r²SCAN predicts that Ba2TiSi2O8 [P4bm] has a per-atom electron population of the occupied Ba(5p) states of 5.9, a normalized first moment of the occupied Ba 5p projected density of states about the VBM of -10.01 eV, a per-atom electron population of the occupied Ti(3d) states of 2.0, a normalized first moment of the occupied Ti 3d projected density of states about the VBM of -2.37 eV, a per-atom electron population of the occupied Si(3p) states of 0.9 and a normalized first moment of the occupied Si 3p projected density of states about the VBM of -3.71 eV. r²SCAN gives Pt$_{3}$RuLa$_{2}$Si$_{4}$ [P$\bar{4}$m2, tetragonal] a per-atom electron population of the occupied Pt(5d) states of 8.9, a centre of gravity of the occupied Pt 5d states with respect to the Fermi energy of -4.50 eV, a per-atom electron population of the occupied Si(3p) states of 2.8 and a centre of gravity of the occupied Si 3p states with respect to the Fermi energy of -3.95 eV. r²SCAN gives Ga$_{2}$InMgBa [I$\bar{4}$m2, tetragonal] a per-atom electron population of the occupied Ba(5p) states of 6.0, a centre of gravity of the occupied Ba 5p states with respect to the Fermi energy of -13.64 eV, a per-atom electron population of the occupied In(5s) states of 1.1, a centre of gravity of the occupied In 5s states with respect to the Fermi energy of -5.88 eV, a per-atom electron population of the occupied In(5p) states of 2.4 and a centre of gravity of the occupied In 5p states with respect to the Fermi energy of -2.98 eV. r2SCAN+U gives SnFeLa$_{2}$O$_{6}$ [R$\bar{3}$, rhombohedral] a per-atom electron population of the occupied Sn(5s) states of 0.6, a normalized first moment of the occupied Sn 5s projected density of states about the VBM of -8.19 eV, a per-atom electron population of the occupied Sn(5p) states of 0.8, a normalized first moment of the occupied Sn 5p projected density of states about the VBM of -5.61 eV, a per-atom electron population of the occupied O(2p) states of 5.0 and a normalized first moment of the occupied O 2p projected density of states about the VBM of -3.86 eV.